Computed values

crystal	space group	system	method	maximum site-projected spin moment [μ_B]
Cu4As6N12O	I-43m, no. 217	9 GPa	DFT (r2SCAN)	0.555
Fe3ScCa2O8	Cm, no. 8	-	DFT (r2SCAN)	4.012